Simulation summary

Heusler Co2NbAl | the study of a magnetic slab (r²SCAN) | rise of the most magnetic element's moment at the face -0.24 μB
Co2RuSn (space group Fm-3m) | the study of a magnetic slab (r²SCAN) | rise of the most magnetic element's moment at the face 0.10 μB
quaternary Heusler MnCoNiSn (space group F-43m) | the study of a magnetic slab (r²SCAN) | rise of the most magnetic element's moment at the face 0.17 μB
quaternary Heusler MnCoRhSn (space group F-43m) | the study of a magnetic slab (r²SCAN) | rise of the most magnetic element's moment at the face 0.27 μB